Calculated properties

Calculations on BrCsI5RbSi [Imm2, #44] (+0.8% biaxial strain in the (001) plane) with r2SCAN meta-GGA yield a d_max from Rb to its first coordination shell of 4.107 angstrom and a lattice strain perpendicular to the (001) planes of -0.849 %.

With RPBE, we obtain for α-silicon nitride an average electron effective mass of 0.68 m_0. Experiment gives Si3N4 (amorphous) an electron mass of 0.5 m_e (film, approximate value).

With DFT-LDA, we obtain for CoGaNa2O4 [P-3m1, #164] (at 15 GPa) a mean atomic volume of 8.7 Å^3/atom.

Calculations on Ge4PbSi2Sn [I-4, #82] (-1% biaxial strain in the (001) plane) with PET-OMat-S (machine-learned potential) yield a mean atomic volume of 25.9 Å^3/atom.